DFT results

formula	symmetry	method	remark	result
Fd-3m LaNi2(111) on F-43m InSb(111)A	-	r²SCAN+rVV10 with HSE06 band edges	this method failed a lab check: a barrier's change between two metals on one substrate	barrier height ΦBn -0.205 eV; barrier height ΦBp 0.293 eV
SiC (110) (F-43m)/tetragonal Ba3SiO5 (112) stack	-	r²SCAN+rVV10 with HSE06 band edges	-	valence band offset of SiC with respect to Ba3SiO5 -1.12 eV; conduction band offset of SiC with respect to Ba3SiO5 -3.84 eV
α-MoSi2	I4/mmm	r²SCAN+rVV10 with HSE06's edges	-	electron Schottky barrier in contact with GaN(10−10) from r2SCAN+rVV10 using HSE06 band edges 0.99 eV; hole Schottky barrier in contact with GaN(10−10) from r2SCAN+rVV10 using HSE06 band edges 2.25 eV
film of rhombohedral Ga2O3 (10-11) on orthorhombic SrCaGe (100)	-	r²SCAN+rVV10	-	W_sep 2.28 J m-2; minimum distance across the interface d_min 2.18 Å; interfacial dipole energy 2.80 eV